Computed values

Calculations on the reaction Si-H + HF → Si-F + H2 of one molecule with one Si-H bond in hydrogenated silicon-rich silicon nitride (SRN, a-SiN:H, H atomic fraction 13%) represented by Si52N56H16 (cleavage of one 1.49 Å bond chosen for a low-lying product, between an attacked Si bonded to 1 H and 3 N and a leaving H bonded to 1 Si) with PBE0-D3(BJ) on r2SCAN+rVV10 geometries (remark: barely checked against measurements; the glass is a bond-switching model; probably about 0.2 eV too low, to judge by coupled cluster on molecules) yield an energy of the transition state with respect to the separated reactants (free molecule and glass) of 1.23 eV and an E_act with respect to the molecule's most favorable state next to the bond of 1.38 eV.
Calculations on the reaction [C4H9S]* + Ru(EtCp)2 → EtCp* + [C4H9S]Ru(EtCp) (Ru(EtCp)2 = bis(ethylcyclopentadienyl)ruthenium) at a full inhibitor layer of butanethiol (bound by BuSH + OH* → C4H9S* + H2O; 5.2 per nm²) on amorphous InGaZnO4 surface with an OH density of 6.9 nm⁻² (1.16 nm² supercell) with optB88-vdW//r2SCAN+rVV10 (remark: not checked against measurements; from a constrained structure, not a true saddle; one patch of a glass that a learned potential made; the slab has a lower form) yield a ΔE‡ relative to the separated reactants of 2.27 eV and a barrier height measured from the adsorbed state of 3.25 eV.
Calculations on the reaction N-[C3H7Cl2Si]* + MoO2Cl2 → N-MoOCl2(O[C3H7Cl2Si])* at a full inhibitor layer of trichloro(propyl)silane (bound by Si(nPr)Cl3 + H* → SiC3H7Cl2* + HCl; 2.6 per nm²), less one molecule per cell, on amorphous Si3N4 surface with 4.3 NH2 nm⁻² and 4.3 NH nm⁻² (1.16 nm² supercell) with optB88-vdW//r2SCAN+rVV10 (remark: not checked against measurements; an unconfirmed saddle; its edge-sharing tetrahedra may be unusually reactive; one patch of a glass that a learned potential made; the slab has a lower form) yield a ΔE‡ relative to the separated reactants of 1.34 eV and a barrier height measured from the adsorbed state of 2.05 eV.
Calculations on the reaction Ge-O + H2O → Ge-OH + H-O of one molecule with one Ge-O bond in amorphous GeO2 (at one 1.75 Å bond picked as typical, with the attacked Ge bonded to 4 O, and the leaving O to 2 Ge at an angle of 122° to the bond) with r2SCAN+rVV10 (remark: barely checked against measurements; a learned potential made the glass; probably about 0.2 eV too low, to judge by coupled cluster on molecules; the attacked bond doesn't fully break) yield an energy of the transition state with respect to the separated reactants (free molecule and glass) of 0.74 eV.